Task: estimate the DFT-PBEsol result for BaSrCd4P4 (C2/m, #12).
Answer: mean bond length at the Ba site for 6-fold coordination 3.160 Å and mean bond length at the Sr site for 6-fold coordination 3.131 Å